According to PBEsol on rescaled r2SCAN geometries, the N interstitial (N_i) in titanium diboride in P6/mmm (P_N2 = 1 bar, solid solution only, compounds not considered) (remark: not checked against measurements) has a log10 of the solubility in N atoms per host atom (100 °C) of -63.6, a log10 of the solubility in N atoms per host atom (400 °C) of -37.3 and a log10 of the solubility in N atoms per host atom (800 °C) of -24.9. According to r2SCAN on HSE06 geometries, the Cd–Li complex (Cd_Ga–Li_i) in gallium mononitride (charge +1, spin 1/2, about Cs symmetry, nucleus: Ga with 4 N at 1.92 to 2.00 Å and 1 Li at 2.41 Å, 5.25 Å from the atom with the most spin, mean of 2 alike) has a quadrupole coupling eQVzz/h of ⁶⁹Ga of 16.4 MHz and a net spin on the atom (in its Voronoi cell) of 0.001 electrons.